First-principles data

Within PBEsol + Boltzmann transport with a constant relaxation time, Li5Sn2 [R-3m] (r2SCAN structure) (remark: the same calculation in r2SCAN missed its lab check on Hall coefficients for a constant mean free path) is found to have an ordinary Hall effect (OHE) coefficient in a weak a-axis magnetic field at 295 K (negative for electrons) of 3.63 ×10⁻¹⁰ m³/C, a low-field ordinary Hall coefficient RH at 295 K for B ∥ c of 3.40 ×10⁻¹⁰ m³/C and a direction-averaged ordinary low-field Hall coefficient RH at 295 K (negative for electrons) of 3.55 ×10⁻¹⁰ m³/C.
H_i in a-In-Ga-Zn-O (In:Ga:Zn = 3:2:1) was studied in HSE06 (relaxed in HSE06) (remark: a learned potential made the glass; not checked against measurements; the RPA puts such levels lower in energy; some of its traps are shallow in r2SCAN, and may ionise in a larger cell), where its standard deviation over samples of the +1/-1 transition level, between each charge's most stable site equals 0.16 eV.
Within r2SCAN-D4//ωB97X-D3(BJ), the gas-phase dissociation AlCpCl2 → AlCpCl + Cl (remark: not checked against measurements) is found to have a bond dissociation energy at 0 K of 4.75 eV.
Diethylzinc adsorbed on a full inhibitor layer of aniline (bound by aniline → C6H6N* + ½ H2; 2.6 per nm²) on bare Mo(110) slab (1.54 nm² cell) was studied in r2SCAN+rVV10 (remark: not checked against measurements), where its adsorption energy for molecular (undissociated) adsorption, negative if favorable equals -0.65 eV.